DFT results

Compound	Symmetry	Case	Theory	Remark	Result	experimental value
(001) rock-salt HfN surface	Fm-3m	13.5 Å thick film	DFT (PBEsol)	-	density of states within about 0.2 eV of the Fermi level 0.272 states/eV per atom	-
LiNiOS	P3m1	(11-20) surface, 7.5 Å film	r2SCAN+rVV10	-	density of states within about 0.2 eV of the Fermi level 0.457 states/eV per atom	-
Fe2Ni	Cmme	(110) surface, 4.6 Å film	r2SCAN meta-GGA	-	density of states within about 0.2 eV of the Fermi level 0.828 states/eV per atom; spin polarisation near the Fermi level -64.08 %; largest spin moment on one atom 3.009 μB	-
RhCo	P-6m2	-	DFT (PBE)	-	density of states within about 0.2 eV of the Fermi level 1.098 states/eV per atom; mean Fermi velocity 3.589 10⁵ m/s; spin polarisation near the Fermi level -22.17 %; largest spin moment on one atom 1.994 μB	-
CaAg	-	film, in (001) orientation,, about 14 Å thick, with gallium in place of the outermost silver	DFT (PBEsol)	-	density of states within about 0.2 eV of the Fermi level 0.633 states/eV per atom	-
(010) HfNiGeSi surface	P2_1/m	5.5 Å thick film	DFT (PBEsol)	-	density of states within about 0.2 eV of the Fermi level 0.716 states/eV per atom	-
RuOCl2	Immm	2D sheet, 1-layer-thick film	DFT-LDA	-	density of states within about 0.2 eV of the Fermi level 0.250 states/eV per atom	-
(100) HfZrSi2 surface	Pmn2_1	5.6 Å thick film	DFT (PBEsol)	-	density of states within about 0.2 eV of the Fermi level 0.408 states/eV per atom	-
Co2Pd	-	film, in (110) orientation,, t_film ≈ 7 Å, surface ∥ parent {100}_cubic	DFT (PBEsol)	-	density of states within about 0.2 eV of the Fermi level 1.076 states/eV per atom; spin polarisation near the Fermi level -68.85 %; largest spin moment on one atom 1.920 μB	-
(110) LaSb2 surface	Cmce	9.0 Å thick film	PBE+D3(BJ)	doubtful	density of states within about 0.2 eV of the Fermi level 0.391 states/eV per atom	-
(100) RhNiAs surface	P4/nmm	7.1 Å thick film	r2SCAN meta-GGA	-	density of states within about 0.2 eV of the Fermi level 0.564 states/eV per atom	-
Fe2O3	R-3c	-	DFT (PBE)	-	density of states within about 0.2 eV of the Fermi level 0.785 states/eV per atom; spin polarisation near the Fermi level -98.66 %; largest spin moment on one atom 0.864 μB	ordered moment = 5 μB (α, corundum, for Fe, approximate, neutron diffraction)
TaNbAsP	Imm2	-	DFT (PBE)	-	density of states within about 0.2 eV of the Fermi level 0.167 states/eV per atom; mean Fermi velocity 3.541 10⁵ m/s	-
TaNbC2	P-6m2	-	DFT (PBE)	-	density of states within about 0.2 eV of the Fermi level 0.433 states/eV per atom; mean Fermi velocity 6.179 10⁵ m/s	-
LiAl3	-	(100) film, about 10 Å thick	r2SCAN meta-GGA	-	density of states within about 0.2 eV of the Fermi level 0.361 states/eV per atom	-
VOCl	Pmmn	-	rev-vdW-DF2	-	density of states within about 0.2 eV of the Fermi level 0.788 states/eV per atom; spin polarisation near the Fermi level 100 %; largest spin moment on one atom 1.869 μB	ordered moment = 1.48 μB (orthorhombic, for V, 4 K)
IrNiSi2	-	(010) film, about 12 Å thick (on the ordered crystal's own axes), with Pt for the outermost Ir	RPBE	-	density of states within about 0.2 eV of the Fermi level 0.419 states/eV per atom	-
MnBi	-	film, in (10-10) orientation,, about 11 Å thick, with arsenic in place of the outermost bismuth	r2SCAN meta-GGA	-	density of states within about 0.2 eV of the Fermi level 0.394 states/eV per atom; spin polarisation near the Fermi level -2.64 %; largest spin moment on one atom 3.902 μB	-
Ni2AsSb	P-6m2	-	DFT (PBEsol)	-	density of states within about 0.2 eV of the Fermi level 0.527 states/eV per atom; mean Fermi velocity 5.775 10⁵ m/s	-
IrO2	P4_2/mnm	-	DFT-LDA	-	density of states within about 0.2 eV of the Fermi level 0.496 states/eV per atom	-
K2Ge2CS	P3m1	-	PBEsol+D3(BJ)	-	density of states within about 0.2 eV of the Fermi level 0.707 states/eV per atom	-
PtSn4-type IrSn4	-	-	WC	-	density of states within about 0.2 eV of the Fermi level 0.406 states/eV per atom	-
ZrSnSe2Te2	Pm	sheet, 2 layers	DFT (PBE)	-	density of states within about 0.2 eV of the Fermi level 0.265 states/eV per atom	-
(110) AgCuAl2 surface	P4mm	9.9 Å thick film	PBE+D3(BJ)	-	density of states within about 0.2 eV of the Fermi level 0.438 states/eV per atom	-